First-principles data

We ran RPBE on r2SCAN+rVV10 geometries on one rhenium atom on an unsupported 1H-WSe2 monolayer with two neighbouring selenium vacancies on the upper side (remark: not checked against measurements; assumes that the spin changes freely; leaving the opening costs more) and found that its E_a for penetration of the sheet from above, from the landing site is 1.63 eV and its penetration barrier from below, relative to the landing site is 1.18 eV. We ran HSE06 ΔSCF on r2SCAN+rVV10 geometries on a surface Hf atom (bonded to 6 O, and to N of the adsorbate; 1.4 Å below the adsorbate-free surface's top heavy atom) beside intact adsorbed trisilylamine on bare monoclinic HfO2(-111) (coverage 0.76 per nm²) (remark: its lab check passed, but had no case like this; its calibration, in a metal, may not carry over; at best metastable, as a reacted form is lower; less sure for a transition metal in a compound) and found that its Hf 4f7/2 BE (vs. E_vac of the adsorbate-free surface, one-point calibration to experiment) is 21.56 eV. We ran HISS + one-dimensional multiphonon theory with HSE06 coupling on the point defect Pd_Zr in m-ZrO2 (net spin 2 μB at charge +2 and 1 μB at charge +1, in a metastable form at charge +2) (remark: the same atoms are lower as another defect; the host also self-traps holes; from an extrapolated curve; such values missed their lab check badly, and real capture can be far faster) and found that its hole-capture cross section of the +1 charge state at 300 K, direct multiphonon process is 3.2e-17 cm². When gaseous PdCp2 (name: bis(cyclopentadienyl)palladium) is calculated with binary-encounter-Bethe (BEB) theory on Hartree-Fock orbitals with an ωB97M-V threshold (remark: not checked against measurements; a ground state's spin is unsure), the ⟨σ_ion v⟩ for Maxwellian electrons at kT_e = 2 eV is 2e-15 m³/s, the ⟨σ_ion v⟩ for Maxwellian electrons at kT_e = 3 eV is 1e-14 m³/s, the ⟨σ_ion v⟩ for Maxwellian electrons at kT_e = 5 eV is 4.7e-14 m³/s and the ⟨σ_ion v⟩ for Maxwellian electrons at kT_e = 10 eV is 2e-13 m³/s. We ran r²SCAN on a Ga atom (bonded to 5 O; to 4 O without the defect; 3.87 Å from the defect) at an O vacancy (charge 0; the missing O was bonded to 3 Ga; nearest metals Ga at 1.9 Å, Ga at 2.2 Å, Ga at 2.4 Å, Ga at 2.6 Å and Ga at 3.9 Å) in amorphous In-Ga-O with In:Ga = 1:5 (remark: such values missed their lab check; a learned potential made the glass) and found that its NQCC C_Q for Ga-71 is 14.3 MHz and its η (EFG) is 0.58. We ran r2SCAN+rVV10//rev-vdW-DF2 on the reaction SiHCl3* → SiHCl2* + Cl* on Si-terminated tetragonal MoSi2(112) precovered with 19.4 Mo per nm² (1.24 nm² cell) (remark: the same calculation in rev-vdW-DF2 missed its lab check on clean surfaces' barriers; no saddle was found on the path; it binds differently on the clean surface; further bonds break past the saddle) and found that its E_max(covered) − E_max(clean) along the proposed path, each referenced to the gas is -1.35 eV. We ran r2SCAN+rVV10 with HSE06 band edges on Sr on Zn's site in ZnTe (space group F-43m) (remark: a further charge may be stable) and found that its sole stable charge state is 0.00 e. When the point defect Cr_Ge in zincblende Ge0.5Si0.5 (ordered model, charge -1, 3 unpaired electrons, no free-carrier scattering, 1e20 defects/cm³, 300 K, relaxation-time approximation) is calculated with HSE06 (partly with r2SCAN force constants) + T-matrix and Boltzmann transport (remark: the same calculation in r2SCAN missed its lab check on dopants that give free carriers; leaves out scattering by the defect's spin or reorientation; rough, as its electronic state depends on the k-points; the real, disordered material conducts heat much less well; rough, as an atom is too loosely held to be harmonic), the cut-off frequency below which phonon modes account for 50% of the lattice heat conduction is 3.5 THz and the mean free path below which phonons carry 50% of the heat is 46 nm.